{"formula": "RbK3Pd2C4", "sg": "No. 6", "xc": "r²SCAN+rVV10", "crystal density [g/cm^3]": 3.19, "signed distance to the hull of all other phases (positive above) [meV/atom]": 14, "cohesive energy [eV per atom]": 4.35}
{"formula": "CoReF6", "sg": "R-3", "xc": "PBE", "crystal density [g/cm^3]": 5.33, "signed distance to the hull of all other phases (positive above) [meV/atom]": -5, "cohesive energy [eV per atom]": 4.40}
{"formula": "Th3HfSb5", "sg": "No. 193", "xc": "r²SCAN+rVV10", "crystal density [g/cm^3]": 10.13, "signed distance to the hull of all other phases (positive above) [meV/atom]": 60, "cohesive energy [eV per atom]": 5.36, "DOS(EF) [per eV per atom]": 0.87}
{"formula": "DyOsB2", "sg": "No. 62", "xc": "PBE", "crystal density [g/cm^3]": 12.43, "signed distance to the hull of all other phases (positive above) [meV/atom]": -3, "DOS(EF) [per eV per atom]": 0.43}
{"formula": "Zr3Be5Zn", "sg": "No. 187", "xc": "r²SCAN", "crystal density [g/cm^3]": 4.98, "signed distance to the hull of all other phases (positive above) [meV/atom]": 48, "cohesive energy [eV per atom]": 4.37, "DOS(EF) [per eV per atom]": 0.57}
{"formula": "KTiVO5", "sg": "No. 14", "xc": "r²SCAN+rVV10", "crystal density [g/cm^3]": 3.28, "cohesive energy [eV per atom]": 5.94}
{"formula": "LiMnAs", "sg": "No. 129", "xc": "r²SCAN", "crystal density [g/cm^3]": 4.35, "cohesive energy [eV per atom]": 3.27, "experimental value": "density = 4.02 g/cm³ (LiMnP type, measured density)"}
{"formula": "TaWC2", "sg": "No. 160", "xc": "r²SCAN", "crystal density [g/cm^3]": 15.07, "cohesive energy [eV per atom]": 8.13, "DOS(EF) [per eV per atom]": 0.231}